With r2SCAN with spin–orbit coupling, we obtain for La2AuP2O (space group C2/m) (remark: The undoped crystal's own electrons and holes change the coefficient by 10 μV/K or more up to 10¹⁹ per cm³ at 300 K, up to 10²⁰ at 600 K and up to 10²⁰ at 900 K, and the second set's often at heavier doping and lower temperature too. Those values, of which some even have their sign reversed, hang on the gap, and on giving electrons and holes the same relaxation time. r2SCAN usually makes a gap too narrow. HSE06 gives these bands a gap of 0.18 eV) a conductivity-to-relaxation-time ratio (undoped, most conductive direction, 300 K) of 3.0 ×10¹⁸ per Ω m s, a conductivity-to-relaxation-time ratio (undoped, most conductive direction, 600 K) of 8.1 ×10¹⁸ per Ω m s, a conductivity-to-relaxation-time ratio (undoped, most conductive direction, 900 K) of 16 ×10¹⁸ per Ω m s, an intrinsic conductivity per relaxation time σ/τ at 300 K along the second most conductive axis of 2.3 ×10¹⁸ per Ω m s, an intrinsic conductivity per relaxation time σ/τ at 600 K along the second most conductive axis of 7.8 ×10¹⁸ per Ω m s and an intrinsic conductivity per relaxation time σ/τ at 900 K along the second most conductive axis of 13 ×10¹⁸ per Ω m s. With HSE06 with spin–orbit coupling, we obtain for AsSe2 (space group C2) a conductivity-to-relaxation-time ratio (undoped, most conductive direction, 900 K) of 0.00041 ×10¹⁸ per Ω m s, an intrinsic conductivity per relaxation time σ/τ at 900 K along the second most conductive axis of 0.00035 ×10¹⁸ per Ω m s and an undoped electrical conductivity over relaxation time along the third principal axis at 900 K of 0.00012 ×10¹⁸ per Ω m s.